Computed values

Within MACE-MPA-0 (machine-learned potential), W₂AgCuAl₈ (space group P312, trigonal) (remark: without LO-TO splitting) is found to have an ω_max(Γ) of 317 cm⁻¹. ZnSiN₂ (space group I4̄2d, tetragonal) (pressure: 15 GPa) was studied in DFT-PBEsol, where its volume equals 9.6 Å3/atom. MgNbGa₂ (space group P4/mmm, tetragonal) was studied in SOGGA, where its θ_D from the mean sound velocity equals 397.5 K. Sr₂GeAl₇ (space group P4̄m2, tetragonal) was studied in DFT-PBEsol (remark: doubtful: the k-mesh, or the interpolation on it, may be too coarse), where its lowest optical phonon frequency at Γ (imaginary shown as negative) equals 28.56 cm⁻¹. Sr₂Ag₂Al (space group Immm, orthorhombic) was studied in DFT-PBEsol, where its formation energy from the elements equals -0.28 eV/atom. LaInS₂ (space group R3̄m, rhombohedral) was studied in DFT (LDA), where its lowest optical phonon frequency at Γ (imaginary shown as negative) equals 50.16 cm⁻¹. Within DFT (r2SCAN), Na2TiCrS4 (space group P2/m) is found to have a N(E) within ~0.2 eV of E_F of 0.309 states/eV per atom, a spin polarisation in the vicinity of the Fermi level of 99.82 % and a maximum local spin moment of 3.033 μB. TaNbRh₄Al₆ (space group I4/mmm, tetragonal) was studied in r2SCAN-L, where its N(E) within ~0.4 eV of E_F equals 0.374 states/eV per atom and its formation energy referenced to the P4/mmm phases of NbRh₂Al₃ and TaRh₂Al₃ equals 2.069 meV per atom. spinel CdAl₂O₄ (space group Fd3̄m, cubic) ([110]–[001] shear strain: +3%) was studied in DFT (r2SCAN) (remark: without LO-TO splitting), where its ω_max(Γ) equals 790 cm⁻¹. Within DFT (r2SCAN), Cd4Zn2STe5 (space group P3m1) is found to have a hole conductivity effective mass (directional harmonic mean) of 0.257 m0. BaCoO₂ (space group Cmcm, orthorhombic) was studied in DFT-PBEsol, where its bulk modulus B equals 97 GPa. Within DFT (r2SCAN), Ge₃Si₂C (space group P3m1, trigonal) (+1% biaxial strain parallel to (101̄0), zero out-of-plane strain) is found to have a lowest optical phonon frequency at Γ (imaginary shown as negative) of 78.52 cm⁻¹. Within DFT (r2SCAN), GaAlWO6 (space group P-31c) is found to have a crystallographic density D_x of 7.024 g/cm³, an average nearest-neighbour interatomic distance of 1.913 Å, a cell parameter a of 4.876 Å, a c of 8.647 Å and an average distance from the Ga site to its 6 nearest neighbors of 2.017 Å. Within DFT (LDA), InSbV2O8 (space group P2) is found to have a formation energy from the elements of -2.03 eV/atom. Within DFT (LDA), TaVCSe₂ (space group P3m1, trigonal) is found to have a volume of 15.2 Å3/atom. Within DFT-PBEsol, NiAgAl₂ (space group Fm3̄m, cubic) is found to have a bulk modulus B of 142 GPa. Rb₂AuCl (space group P4/mmm, tetragonal) was studied in DFT-PBEsol, where its calculated minimum direct band gap equals 2.345 eV. Within DFT-PBEsol, LiAuH₂ (space group R3̄m, rhombohedral) (uniaxial strain ε = -1% along [112̄0]) is found to have an energy difference ΔE with respect to the unstrained lattice of 0.219 meV per atom and a uniaxial stress σ (positive in tension) of -0.512 GPa. Si₂Te₃ (space group R3̄m, rhombohedral) was studied in rVV10, where its N(E) within ~0.2 eV of E_F equals 0.526 states/eV per atom. Within PET-MAD-S 1.6 (machine-learned potential), IrRhPt₁₀ (space group C2/m, monoclinic) ((001) biaxial strain, ε = +1.5%) is found to have an energy difference ΔE with respect to the unstrained lattice of 3.977 meV per atom and an average of the two in-plane principal stresses (tension taken as positive) of 2.733 GPa. Within DFT (r2SCAN), K₂SrSnS₄ (space group I4̄2m, tetragonal) ((001) biaxial strain, ε = -1.5%) (remark: without LO-TO splitting) is found to have an ω_max(Γ) of 333 cm⁻¹. Within DFT (r2SCAN), NbNi3 (space group Pmmn) (+1.6% biaxial strain in the (010) plane) is found to have a N(E) within ~0.2 eV of E_F of 0.625 states/eV per atom, an energy difference ΔE with respect to the unstrained lattice of 7.871 meV per atom and an average of the two in-plane principal stresses (tension taken as positive) of 6.432 GPa. Within PBEsol+D3(BJ), In₂Ga₂PAs₃ (space group P3m1, trigonal) (pressure: 6 GPa) is found to have a calculated energy gap of 0.19 eV. Within PET-MAD-S 1.6 (machine-learned potential), AlBAsSb (space group Pmm2, orthorhombic) ((001) biaxial strain, ε = +1%) is found to have a volume of 20.9 Å3/atom. Cu₂GeS₃ (space group Imm2, orthorhombic) (uniaxial strain ε = -0.75% along [010]) was studied in MACE-MPA-0 (machine-learned potential), where its energy difference ΔE with respect to the unstrained lattice equals 0.302 meV per atom and its uniaxial stress σ (positive in tension) equals -0.684 GPa. TlPF₆ (space group R3̄, rhombohedral) was studied in hybrid DFT (HSE06), where its θ_D from the mean sound velocity equals 138.1 K. Cd₄Se₃Te (space group R3̄m, rhombohedral) was studied in DFT-PBEsol, where its lowest optical phonon frequency at Γ (imaginary shown as negative) equals 39.47 cm⁻¹. MgCuP (space group P4/nmm, tetragonal) was studied in r2SCANh, where its calculated minimum direct band gap equals 1.479 eV. In experiments on unstrained Ag2ZnGeS4 (phase not stated), the band gap is 2.5 eV (powder). Ag₂ZnGeS₄ (space group Pc, monoclinic) (at the lattice parameters of Ag₂ZnSiS₄) was studied in DD-PBE0, where its calculated energy gap equals 2.37 eV. Within hybrid DFT (HSE06), CaMn2P2 (space group P-3m1) (+0.75% uniaxial strain along [0001]) is found to have a net spin moment of 2.00 μ_B/atom. Within DFT-PBEsol, Ca₂IrCuN₂ (space group Pmmm, orthorhombic) is found to have a volume of 15.6 Å3/atom. Within DFT (r2SCAN), ZrTa₂AlC₂ (space group P6₃/mmc, hexagonal) is found to have a formation energy from the elements of -0.78 eV/atom.